When Mn substituting for Zn in ZnSiO3 (space group Ibam) (1 in 8) is calculated with DD-r2SCANH, the calculated maximum bandgap in the neighbourhood of the Fermi energy is 6.817 eV, the calculated E_gap (HOMO-LUMO) is 6.817 eV, the net μ_spin per cell is 5 μB and the highest spin moment of any atom is 4.338 μB.
We ran B1WC on tetragonal Mg₆VZnO₈ (space group P4/mmm, No. 123) and found that its calculated maximum bandgap in the neighbourhood of the Fermi energy is 1.818 eV, its calculated E_gap (HOMO-LUMO) is 1.284 eV and its highest spin moment of any atom is 2.603 μB.
When tetragonal Mo₈Cr (space group I4/mmm, No. 139) is calculated with vdW-DF-C09, the D(E) averaged from about 0.2 eV below to about 0.2 eV above E_F is 0.639 states/eV per atom.
When Hf substituting for Ru in hcp Ru (space group P63/mmc) (1 in 36) is calculated with r2SCAN, the D(E) averaged from about 0.4 eV below to about 0.4 eV above E_F is 0.808 states/eV per atom.
We ran r2SCAN on the (110) face of tetragonal In₂SbSe (space group P4/mmm, No. 123) (5.9 Å film) and found that its surface energy is 0.23 J/m2.
We ran PBEsol on MoCo2Ni (space group Fmmm) and found that its V/N is 11.3 Å³ per atom.
When a neutral tellurium interstitial in monoclinic ordered Hg₀.₄Zn₀.₆Se₀.₄Te₀.₆ (space group Cm, No. 8) (30-atom cell) is calculated with r2SCAN, the displacement d_max of the most displaced host atom is 2.589 angstrom.
When the (100) face of tetragonal Cs₃PtO₄ (space group I4/mmm, No. 139) (13.5 Å film) is calculated with SOGGA (remark: doubtful: it includes the strain energy of another functional's geometry), the surface energy is 0.38 J/m2.
When orthorhombic UWB₄ (space group Cmmm, No. 65) is calculated with LDA, the D(E) averaged from about 0.4 eV below to about 0.4 eV above E_F is 0.828 states/eV per atom and the highest spin moment of any atom is 0.000 μB.
We ran r2SCAN+D3(BJ)-ATM+SOC on neutral indium on the niobium site in tetragonal Ti₂NbIn (space group P4/mmm, No. 123) (32-atom cell) and found that its D(E) averaged from about 0.4 eV below to about 0.4 eV above E_F is 0.927 states/eV per atom.
We ran PET-MAD-S 1.6 (machine-learned potential) on orthorhombic YScRhPd (space group Imm2, No. 44) and found that its bulk modulus B is 103 GPa.
We ran r2SCAN on indium on the tin site in monoclinic Cu₂HgSnSe₂Te₂ (space group C2, No. 5) (16.7% In) and found that its D(E) averaged from about 0.4 eV below to about 0.4 eV above E_F is 0.277 states/eV per atom.
When a neutral lithium interstitial in monoclinic Ga₆N₃P₂As (space group Pm, No. 6) (24-atom cell, from the pure elements) is calculated with rev-vdW-DF2 (remark: doubtful: it includes the strain energy of another functional's geometry), the defect formation enthalpy ΔH_f is 0.51 eV.
We ran PBEsol on the (010) surface of KSr2RuO5 (space group Immm) (12.2 Å film) (remark: not the ground state) and found that its surface energy is 0.92 J/m2.
We ran r2SCAN on Zr2VCN2 (space group Imm2) and found that its D(E) averaged from about 0.2 eV below to about 0.2 eV above E_F is 0.488 states/eV per atom.
We ran r2SCAN on Nb substituting for Mo in Ta3W2Mo (space group P3m1) (1 in 6) and found that its lattice parameter along the a axis is 4.590 angstrom, its unit cell dimension c is 5.530 angstrom, its average distance from the impurity site to the 8 nearest atoms is 2.819 angstrom and its relative change in volume per atom is 0.432 %.
We ran r2SCAN on tetragonal Hf₃Sc₃Mn₂Ru₄ (space group I4/mmm, No. 139) (remark: doubtful: it includes the strain energy of another functional's geometry) and found that its ΔE_f is -0.52 eV atom⁻¹.
We ran PBEsol on the (112̄0) face of trigonal BaSi₂ (space group P3̄m1, No. 164) (10.1 Å film) and found that its surface energy is 0.57 J/m2.
We ran HSE06 on orthorhombic Cr₂MoCo₅ (space group Cmmm, No. 65) and found that its calculated bandgap energy is 0.00 eV.
When Al substituting for Ni (site 1 of 2) in α-NiMoO4 (space group C2/m) (1 in 4) is calculated with HSE06, the calculated maximum bandgap in the neighbourhood of the Fermi energy is 3.178 eV, the calculated E_gap (HOMO-LUMO) is 0.000 eV, the net μ_spin per cell is 5 μB and the highest spin moment of any atom is 1.710 μB. When undoped NiMoO4 (C2/m) is measured, the band gap is 2.0 eV.
We ran LDA on Fe substituting for Pt in RhPtSi (space group F-43m) (1 in 8) and found that its D(E) averaged from about 0.4 eV below to about 0.4 eV above E_F is 0.467 states/eV per atom, its spin polarisation near the Fermi level is -28.02 %, its net μ_spin per cell is 1.528 μB and its highest spin moment of any atom is 1.643 μB.
When rock-salt HfN (space group Fm3̄m, No. 225) is calculated with M06-SX, the D(E) averaged from about 0.4 eV below to about 0.4 eV above E_F is 0.243 states/eV per atom.
When the (101̄1) face of trigonal RaAs₂O₆ (space group P3̄1m, No. 162) (7.0 Å film) is calculated with r2SCAN+rVV10, the calculated bandgap energy is 3.89 eV.
We ran SevenNet-0 (machine-learned potential) on a neutral barium vacancy in cubic Ba₄LaSn₃O₁₂ (space group Im3̄m, No. 229) (40-atom cell, from the pure elements) and found that its defect formation enthalpy ΔH_f is 8.38 eV.